Simulation summary

| Formula | Case | Theory | Remark | Result |
|---|---|---|---|---|
| C solute at the Σ13 (320)/[001] symmetrical tilt grain boundary of fcc Cu | area per solute atom of 0.69 nm² | RPBE | only its sign in r2SCAN was checked against measurements | Δ(2γ_int) per solute atom in the Rice-Wang model, solute in the as-cleaved position (negative = embrittling) 0.08 eV |
| gaseous GaMe2 | name: dimethylgallium | PBE0-D3(BJ)//ωB97X-D3(BJ) | not checked against measurements | vertical ionization potential 7.01 eV; adiabatic ionisation potential (AIP) 5.91 eV; EA_vert 0.50 eV; AEA 0.88 eV; anion VDE 1.17 eV |